Simulation summary

When ZnMe2 adsorbed on bare cubic TaN(100), distorted (undissociated, 0.65 molecules/nm²) is calculated with r2SCAN+rVV10 (remark: the thin slab distorts; the surface is metastable, as it has a lower form), the shortest C-Ta bond length between adsorbate and surface is 2.70 angstrom, the shortest H-Ta bond length between adsorbate and surface is 2.22 angstrom, the shortest Zn-N bond length between adsorbate and surface is 2.02 angstrom, the largest change in Zn-C bond length on adsorption is 0.088 angstrom and the largest change in C-H bond length on adsorption is 0.016 angstrom.